Computed values

slab of Si(100)-(2×1) with each dimer atom capped by one H and 5.1 caps per nm² subsequently exchanged for Br, recoil ejection of Br from the surface, outermost Br coordinated to 1 Si of the surface, kicked straight out along the normal, lateral cell area 1.18 nm², 0 K / r2SCAN / bromine–silicon bond length to the surface before the kick: 2.23 Å / pre-kick Bader charge of the kicked Br: -0.66 e